First-principles data

compound  symmetry  theory  incompressibility [GPa]
Hf2Te11  C2/m  r²SCAN+D4  22